DFT results

rock salt lead polonide(311) | r2SCAN+rVV10 | surface energy per unit area 0.44 J/m^2
BeO12W6 (space group R3, No. 146), temperature: 300 | DFT (r2SCAN) | largest eigenvalue of κ_lat (r2SCAN, phonon BTE, T = 300 K) 19.45 W/(m K) | isotope-pure κ_ph at T = 300 K, averaged over directions (BTE, r2SCAN) 17.82 W/(m K) | four-phonon scattering fraction for heat-carrying modes at 300 K from the Boltzmann transport equation with r2SCAN 2.4 % | phonon mean free path at 50% cumulative lattice thermal conductivity at 300 K (BTE, r2SCAN) 266.8 nm | lattice contribution to the thermal conductivity along a at 300 K (Boltzmann transport, r2SCAN functional) 16.85 W/(m K) | lattice contribution to the thermal conductivity along b at 300 K (Boltzmann transport, r2SCAN meta-GGA) 16.85 W/(m K)
As6Cs5F (space group P-6m2, No. 187) | hybrid DFT (HSE06) | calculated direct band gap 1.33 eV
CoFeSe2 (space group P-4m2, No. 115), temperature: 300 | DFT (r2SCAN) (remark: without scattering by spins) | largest eigenvalue of κ_lat (r2SCAN, phonon BTE, T = 300 K) 16.77 W/(m K) | isotope-pure κ_ph at T = 300 K, averaged over directions (BTE, r2SCAN) 16.71 W/(m K) | lattice contribution to the thermal conductivity along a at 300 K (Boltzmann transport, r2SCAN functional) 16.77 W/(m K) | lattice contribution to the thermal conductivity along b at 300 K (Boltzmann transport, r2SCAN meta-GGA) 16.77 W/(m K) | κ_L along c at 300 K (r2SCAN-BTE) 15.40 W/(m K)